Computed values

[DFT-r2SCAN] Gd1 O1 Sb1 Zn1 (space group #129): max. atomic-sphere spin moment ms = 6.86 μB
[DFT-r2SCAN] Ag1 Au2 Zn4 (space group #11): absorption cross section per unit volume of a small sphere in water from 400 to 700 nm = 9.5 μm²/μm³, absorption cross section per unit volume of a small sphere in water from 700 to 1350 nm = 2.7 μm²/μm³
[DFT-r2SCAN] Hf2RuRh (space group Fm-3m): unscreened Drude plasma energy = 5.44 eV, position of the lowest plasmon resonance = 12.36 eV, solar-weighted absorptance of an optically thick sample = 44 %, visible light transmittance of a 10 nm film = 36 %, ⟨ε2^inter⟩ (800–2500 nm) = 25
[DFT-r2SCAN] La2 Mg3 Sr1 (space group #123): average Bader charge of Sr = 1.14 e, average Bader charge of La = 0.65 e, average Bader charge of Mg = -0.81 e
[r2SCAN+U shifted to the HSE06 gap] Cr1 O4 Tm1 (space group #98): refractive index for 589 nm light polarised normal to the c axis = 2.52, refractive index n in the crystallographic c direction at λ = 589 nm = 2.64
[r2SCAN+rVV10] C₁₆H₁₇ClN₂O₄ (space group #2): E_f = -0.2 eV atom⁻¹
[r2SCAN+rVV10] InUBr6 (space group C2/m): unsigned on-site spin magnetic moment (U, w/ SOC) = 1.17 μB
[DFT-r2SCAN] Ir4 Sc1 Y3 (space group #123): absorption cross section per unit volume of a small sphere in water from 400 to 700 nm = 24 μm²/μm³, absorption cross section per unit volume of a small sphere in water from 700 to 1350 nm = 4.2 μm²/μm³